Simulation summary

When ZnRbP [#194] is calculated with TASK, the directionally averaged hole effective mass (harmonic mean) is 0.270 m0. When SnAlAgS₄ [#82] is calculated with BEEF-vdW, the directionally averaged hole effective mass (harmonic mean) is 1.913 m0. We ran r²SCAN+D4 on MgZnCd2Te4 [Pm] and found that its directionally averaged hole effective mass (harmonic mean) is 0.340 m0, its ω_max(Γ) of the simulation cell is 262.1 1/cm and its ΔH_mix relative to MgCdTe₂ (Pmc21) and ZnCdTe₂ (Pmc21) is 5.574 meV per atom. We ran optPBE-vdW on ordered Mg₀.₇₅Hg₀.₂₅O [#44] and found that its directionally averaged hole effective mass (harmonic mean) is 1.983 m0. We ran r²SCAN+SOC on InGeSbI₆ [#149] and found that its directionally averaged hole effective mass (harmonic mean) is 0.294 m0. We ran PBEsol+D3(BJ) on ordered MgS₀.₂Se₀.₈ [#71] and found that its directionally averaged hole effective mass (harmonic mean) is 0.632 m0. We ran DFT-r2SCAN on PbPdF₆ [#166] (remark: doubtful) and found that its directionally averaged hole effective mass (harmonic mean) is 2.331 m0. When SrCaGe [F-43m] is calculated with DFT-PBEsol, the directionally averaged hole effective mass (harmonic mean) is 0.498 m0, the G_Hill is 19.48 GPa, the Young's modulus (Voigt–Reuss–Hill average) is 48.87 GPa, the C11 is 73.62 GPa and the C12 is 12.96 GPa. When ordered Sc₀.₈₇₅In₀.₁₂₅N [#65] is calculated with r²SCAN+rVV10, the directionally averaged hole effective mass (harmonic mean) is 0.408 m0. When GaAl4As2Sb3 [I-4m2] is calculated with vdW-DF-cx, the directionally averaged hole effective mass (harmonic mean) is 0.169 m0. When Ca₄Sr₂Te₃Se₃ [#12] is calculated with DFT-PBEsol, the directionally averaged hole effective mass (harmonic mean) is 0.355 m0, the G_Hill is 27.32 GPa, the Young's modulus (Voigt–Reuss–Hill average) is 67.66 GPa, the ω_max(Γ) of the simulation cell is 222.8 1/cm, the ΔH_mix relative to SrCa₂Te₃ (Immm) and SrCa₂Se₃ (Immm) is 22.89 meV per atom and the ν_VRH is 0.238. When MgBeZn4S6 [P3m1] is calculated with DFT-r2SCAN, the directionally averaged hole effective mass (harmonic mean) is 0.564 m0. We ran WC on Cu2B2STe3 [C2] and found that its directionally averaged hole effective mass (harmonic mean) is 0.217 m0. We ran r²SCAN+rVV10 on Ba3La4O9 [R-3] and found that its directionally averaged hole effective mass (harmonic mean) is 1.866 m0. We ran DFT-PBEsol on Bi₂CaO₆ [#162] (remark: doubtful) and found that its directionally averaged hole effective mass (harmonic mean) is 3.524 m0. When InGaS2Se [Cmc21] is calculated with MVS, the directionally averaged hole effective mass (harmonic mean) is 0.910 m0. When BeCsCl₃ [#36] is calculated with DFT-r2SCAN, the directionally averaged hole effective mass (harmonic mean) is 2.363 m0. We ran r²SCAN+rVV10 on MnAu₂GeS₄ [#82] and found that its directionally averaged hole effective mass (harmonic mean) is 0.571 m0 and its largest on-site spin moment is 4.263 Bohr magnetons. We ran DFT-r2SCAN on Cd₇S₂Se₂Te₃ [#160] and found that its directionally averaged hole effective mass (harmonic mean) is 0.281 m0. We ran HSE06+D3(BJ) on ordered CaOBr₀.₇₅Cl₀.₂₅ [#8] and found that its directionally averaged hole effective mass (harmonic mean) is 1.132 m0, its ω_max(Γ) of the simulation cell is 960.2 1/cm and its ΔH_mix relative to CaOCl (C2/m) and CaOBr (C2/m) is 1.044 meV per atom. When ordered Cs₀.₅Rb₀.₅AuIF₂ [#8] is calculated with DFT-HSE06 (remark: doubtful), the directionally averaged hole effective mass (harmonic mean) is 1.937 m0. We ran DFT-PBEsol on Ba₃GeS₅ [#215] and found that its directionally averaged hole effective mass (harmonic mean) is 0.882 m0, its G_Hill is 13.72 GPa, its Young's modulus (Voigt–Reuss–Hill average) is 37.19 GPa, its C11 is 56.02 GPa, its C12 is 36.27 GPa and its C44 is 17.10 GPa. We ran optB88-vdW on Ba2AuP [R3m] (remark: doubtful) and found that its directionally averaged hole effective mass (harmonic mean) is 3.186 m0. We ran DFT (LDA) on ZnCa₃O₄ [#221] and found that its directionally averaged hole effective mass (harmonic mean) is 1.018 m0, its G_Hill is 85.95 GPa, its Young's modulus (Voigt–Reuss–Hill average) is 213.6 GPa, its ω_max(Γ) of the simulation cell is 429.9 1/cm, its ν_VRH is 0.243 and its aggregate compressional wave velocity VP is 7.731 km/s. We ran r²SCAN+rVV10 on Mg₅PbSe₆ [#12] and found that its directionally averaged hole effective mass (harmonic mean) is 0.640 m0. We ran OFR2 on Mg2CdZnSeS3 [Pm] and found that its directionally averaged hole effective mass (harmonic mean) is 0.541 m0 and its ΔH_mix relative to Mg₂CdZnSe₄ (Amm2) and Mg₂CdZnS₄ (Amm2) is 6.956 meV per atom. When BaB₂SiO₆ [#148] is calculated with DFT-PBEsol, the directionally averaged hole effective mass (harmonic mean) is 5.952 m0, the G_Hill is 57.38 GPa, the Young's modulus (Voigt–Reuss–Hill average) is 149.9 GPa, the C11 is 325.3 GPa and the C12 is 77.81 GPa. When PbSi₇C₈ [#160] is calculated with GFN1-xTB (tight binding), the directionally averaged hole effective mass (harmonic mean) is 1.581 m0. When Li2ScBS4 [I-4] is calculated with DFT-PBEsol, the directionally averaged hole effective mass (harmonic mean) is 2.140 m0, the G_Hill is 14.70 GPa, the Young's modulus (Voigt–Reuss–Hill average) is 40.11 GPa, the C11 is 63.74 GPa and the C12 is 34.41 GPa. We ran DFT-PBEsol on AuZrAsO5 [C2/c] (remark: doubtful) and found that its directionally averaged hole effective mass (harmonic mean) is 3.565 m0. When Hg₄Mg₃S₅Se₂ [#160] is calculated with PBEsol+D3, the directionally averaged hole effective mass (harmonic mean) is 0.200 m0. When PbRhNb [#216] is calculated with WC, the directionally averaged hole effective mass (harmonic mean) is 0.429 m0.